{"compound": "orthorhombic SbSe", "space_group": "Imm2, no. 44", "system": "n-type conduction", "method": "HSE06 with spin–orbit coupling", "absolute Seebeck coefficient S(T = 600 K) at doping level N = 1e+18 cm⁻³ [μV K⁻¹]": 17, "absolute Seebeck coefficient S(T = 600 K) at doping level N = 1e+19 cm⁻³ [μV K⁻¹]": -36, "absolute Seebeck coefficient S(T = 600 K) at doping level N = 1e+20 cm⁻³ [μV K⁻¹]": -170, "absolute Seebeck coefficient S(T = 600 K) at doping level N = 1e+21 cm⁻³ [μV K⁻¹]": -53}
{"compound": "triclinic BaH2SiP4O14", "space_group": "P-1, no. 2", "system": "holes", "method": "HSE06 with spin–orbit coupling", "remark": "The holes are so heavy that they may hop rather than move in bands, which the calculation assumes", "absolute Seebeck coefficient S(T = 600 K) at doping level N = 1e+18 cm⁻³ [μV K⁻¹]": 803, "absolute Seebeck coefficient S(T = 600 K) at doping level N = 1e+19 cm⁻³ [μV K⁻¹]": 604, "absolute Seebeck coefficient S(T = 600 K) at doping level N = 1e+20 cm⁻³ [μV K⁻¹]": 406, "absolute Seebeck coefficient S(T = 600 K) at doping level N = 1e+21 cm⁻³ [μV K⁻¹]": 205}
{"compound": "monoclinic Sr2SnBiP", "space_group": "P2_1/m, no. 11", "system": "holes", "method": "r²SCAN with spin–orbit coupling", "remark": "The undoped crystal's own electrons and holes change the coefficient by 10 μV/K or more up to 10¹⁹ per cm³ at 600 K and up to 10²⁰ at 900 K, and the second set's often at heavier doping and lower temperature too. Those values, of which some even have their sign reversed, hang on the gap, and on giving electrons and holes the same relaxation time. r2SCAN usually makes a gap too narrow. HSE06 gives these bands a gap of 0.40 eV", "absolute Seebeck coefficient S(T = 600 K) at doping level N = 1e+18 cm⁻³ [μV K⁻¹]": -140, "absolute Seebeck coefficient S(T = 600 K) at doping level N = 1e+19 cm⁻³ [μV K⁻¹]": 309, "absolute Seebeck coefficient S(T = 600 K) at doping level N = 1e+20 cm⁻³ [μV K⁻¹]": 205, "absolute Seebeck coefficient S(T = 600 K) at doping level N = 1e+21 cm⁻³ [μV K⁻¹]": 64}
{"compound": "triclinic Sm3AuO6", "space_group": "P-1, no. 2", "system": "n-type conduction", "method": "r²SCAN with spin–orbit coupling", "absolute Seebeck coefficient S(T = 600 K) at doping level N = 1e+18 cm⁻³ [μV K⁻¹]": -699, "absolute Seebeck coefficient S(T = 600 K) at doping level N = 1e+19 cm⁻³ [μV K⁻¹]": -500, "absolute Seebeck coefficient S(T = 600 K) at doping level N = 1e+20 cm⁻³ [μV K⁻¹]": -303, "absolute Seebeck coefficient S(T = 600 K) at doping level N = 1e+21 cm⁻³ [μV K⁻¹]": -111}